Computed values

- amorphous SiO2 with 4.1 OH per 100 Å² of surface, reaction O-H* + Hf(NO3)4 → O-Hf(NO3)3* + HNO3 at a full inhibitor layer of (dimethylamino)trimethylsilane (bound by SiMe3(NMe2) + H* → SiC3H9* + C2H7N; 2.8 per nm²), 1.45 nm² slab cell, gas phase at 10 Pa: transition-state theory on HSE06-D3(BJ)//r²SCAN+rVV10 (remark: not checked against measurements; one patch of a glass that a learned potential made; the slab has a lower form; with estimated vibrations) log10 of the rate constant of the reaction from the adsorbed state in s⁻¹ (250 °C) -12.0
- amorphous Al2O3 with 7.2 OH per 100 Å² of surface, reaction O-[C5H15N2Si]* + MoO2Cl2 → O-MoO2Cl* + [C5H15N2Si]Cl at a full inhibitor layer of tris(dimethylamino)(methyl)silane (bound by SiMe(NMe2)3 + H* → SiC5H15N2* + C2H7N; 1.8 per nm²), less one molecule per cell,, 1.11 nm² slab cell, gas phase at 10 Pa: transition-state theory on rev-vdW-DF2//r²SCAN+rVV10 (remark: not checked against measurements; an unconfirmed saddle; one patch of a glass that a learned potential made; the slab has a lower form; with estimated vibrations) log10 of the rate constant of the reaction from the adsorbed state in s⁻¹ (400 °C) 5.0
- amorphous Si3N4 with 4.3×10¹⁴ cm⁻² NH2 and 4.3×10¹⁴ cm⁻² NH, reaction Mo(CO)6 → Mo(CO)5* + CO at a full inhibitor layer of 1,2,4-triazole (bound by triazole + NH2* → C2H2N3* + NH3; 3.4 per nm²), 1.16 nm² slab cell, gas phase at 10 Pa: transition-state theory on rev-vdW-DF2//r²SCAN+rVV10 (remark: not checked against measurements; its edge-sharing tetrahedra may be unusually reactive; one patch of a glass that a learned potential made; the slab has a lower form; with estimated vibrations) log10 of the rate constant of the reaction from the adsorbed state in s⁻¹ (250 °C) -5.5
- amorphous HfO2 with 6.7 OH per nm², reaction MoCl5 → MoCl4* + Cl* at a full inhibitor layer of 3-hexyne (bound by hexyne + H* → C6H11*; 2.5 per nm²), 1.19 nm² cell, gas at 10 Pa: transition-state theory on HSE06-D3(BJ)//r²SCAN+rVV10 (remark: not checked against measurements; an unconfirmed saddle; includes a rearrangement of the surface; one patch of a glass that a learned potential made; the adsorbed precursor is ionized, so this holds only at about one per cell; with estimated vibrations) log10 of the rate constant of the reaction from the adsorbed state in s⁻¹ (400 °C) 3.0
- bare Ru(0001), reaction [C4H9S]* + Ta(NMe2)5 → NMe2* + [C4H9S]Ta(NMe2)4 (Ta(NMe2)5 = pentakis(dimethylamido)tantalum) at a full inhibitor layer of butanethiol (bound by BuSH → C4H9S* + ½ H2; 5.7 per nm²), less one molecule per cell,, 1.57 nm² cell, gas at 10 Pa: transition-state theory on optB88-vdW//r²SCAN+rVV10 (remark: not checked against measurements; a structure isn't fully relaxed; an inhibitor lifts off the surface, over an unknown barrier; from a constrained structure, not a true saddle; with estimated vibrations) log10 of the rate constant of the reaction from the adsorbed state in s⁻¹ (250 °C) -48.2
- (OH + H)/Si(100)-(2×1) (1 OH and 1 H per dimer, all OH on the same side of the row), reaction Si-H* + SiMe3(NMe2) → Si-SiMe3* + HNMe2 (SiMe3(NMe2) = (dimethylamino)trimethylsilane), 1.18 nm² slab cell, gas phase at 10 Pa: transition-state theory on rev-vdW-DF2//r²SCAN+rVV10 (remark: this method missed its lab check on sticking probabilities; with estimated vibrations) log10 of the rate constant of the reaction from the adsorbed state in s⁻¹ (250 °C) -3.6
- bare (110) face of tungsten, reaction [C3H7O]* + HfCp(NMe2)3 → NMe2* + [C3H7O]Hf(C5H5)(NMe2)2 (HfCp(NMe2)3 = (cyclopentadienyl)tris(dimethylamido)hafnium) at a full inhibitor layer of isopropanol (bound by iPrOH → C3H7O* + ½ H2; 4.0 per nm²), less one molecule per cell,, 1.48 nm² slab cell, gas phase at 10 Pa: transition-state theory on rev-vdW-DF2//r²SCAN+rVV10 (remark: not checked against measurements; from a constrained structure, not a true saddle; the top may be a constrained point on the way into the layer; with estimated vibrations) log10 of the rate constant of the reaction from the adsorbed state in s⁻¹ (250 °C) -1.1
- bare (111) face of iridium, reaction aniline → C6H6N* + H* (by C-H scission), 1.02 nm² slab cell, gas phase at 10 Pa: transition-state theory on optB88-vdW//r²SCAN+rVV10 (remark: r2SCAN+rVV10 missed its lab check on sticking probabilities; with estimated vibrations) log10 of the rate constant of the reaction from the adsorbed state in s⁻¹ (250 °C) 2.8
- amorphous TiO2 with 4.1 OH per 100 Å² of surface, reaction MoCl5 → MoCl4* + Cl* at a full inhibitor layer of butanethiol (bound by BuSH + OH* → C4H9S* + H2O; 2.7 per nm²), less one molecule per cell,, 1.46 nm² slab cell, gas phase at 10 Pa: transition-state theory on HSE06-D3(BJ)//r²SCAN+rVV10 (remark: not checked against measurements; from a constrained structure, not a true saddle; one patch of a glass that a learned potential made; the top may be a constrained point on the way into the layer; with estimated vibrations) log10 of the rate constant of the reaction from the adsorbed state in s⁻¹ (400 °C) 3.5
- bare (110) face of molybdenum, reaction [C4H9S]* + MoCl5 → Cl* + [C4H9S]MoCl4* at a full inhibitor layer of butanethiol (bound by BuSH → C4H9S* + ½ H2; 5.9 per nm²), 1.54 nm² slab cell, gas phase at 10 Pa: transition-state theory on optB88-vdW//r²SCAN+rVV10 (remark: not checked against measurements; each molecule is taken to wait as the bound ion; from a constrained structure, not a true saddle; the adsorbed precursor is ionized, so this holds only at about one per cell; the rate leaves out the wait in a deeper state, so may be far too fast; the top may be a constrained point on the way into the layer; with estimated vibrations) log10 of the rate constant of the reaction from the adsorbed state in s⁻¹ (400 °C) -10.8
- native copper oxide modeled as Cu2O(100) with 5.6 bridging OH nm⁻², reaction AlMe2(OiPr) → AlMe(OiPr)* + Me* (AlMe2(OiPr) = isopropoxodimethylaluminium), 1.43 nm² slab cell, gas phase at 10 Pa: transition-state theory on rev-vdW-DF2//r²SCAN+rVV10 (remark: this method missed its lab check on sticking probabilities; includes a rearrangement of the surface; with estimated vibrations) log10 of the rate constant of the reaction from the adsorbed state in s⁻¹ (250 °C) 3.1
- clean TiN (100) facet, reaction MoCl5 → MoCl4* + Cl* at a full inhibitor layer of butylamine (bound by BuNH2 → C4H10N* + ½ H2; 5.6 per nm²), 1.78 nm² slab cell, gas phase at 10 Pa: transition-state theory on optB88-vdW//r²SCAN+rVV10 (remark: not checked against measurements; from a constrained structure, not a true saddle; the adsorbed precursor is ionized, so this holds only at about one per cell; with estimated vibrations) log10 of the rate constant of the reaction from the adsorbed state in s⁻¹ (400 °C) 6.2
- bare (111) face of copper, reaction [C2H3O2]* + MoCl5 → Cl* + [C2H3O2]MoCl4* at a full inhibitor layer of acetic acid (bound by AcOH → C2H3O2* + ½ H2; 6.7 per nm²), 1.48 nm² slab cell, gas phase at 10 Pa: transition-state theory on rev-vdW-DF2//r²SCAN+rVV10 (remark: not checked against measurements; a higher saddle may lie on the way; an unconfirmed saddle; the adsorbed precursor is ionized, so this holds only at about one per cell; with estimated vibrations) log10 of the rate constant of the reaction from the adsorbed state in s⁻¹ (400 °C) 3.1
- SiC (4H polytype, (0001) surface, one OH bound to each top Si), reaction O-H* + Ru(tmm)(CO)3 → O-Ru(CO)3(tmm·H)* (Ru(tmm)(CO)3 = tricarbonyl(trimethylenemethane)ruthenium), 0.98 nm² slab cell, gas phase at 10 Pa: transition-state theory on optB88-vdW//r²SCAN+rVV10 (remark: r2SCAN+rVV10 missed its lab check on sticking probabilities; on the hexagonally stacked one of this polytype's two terraces; with estimated vibrations) log10 of the rate constant of the reaction from the adsorbed state in s⁻¹ (250 °C) -4.7